{"formula": "Au2AgGa", "sg": "P4/mmm", "xc": "DFT (r2SCAN)", "intraband plasma frequency [eV]": 7.78, "rms Fermi velocity ⟨v_F²⟩^(1/2) [×10⁵ m/s]": 12.4, "resistivity–mean free path product (ρλ) [×10⁻¹⁶ Ω m²]": 10.3, "min. plasma freq. [eV]": 7.28, "largest principal plasma frequency [eV]": 8.02, "best-axis ρλ [×10⁻¹⁶ Ω m²]": 9.94}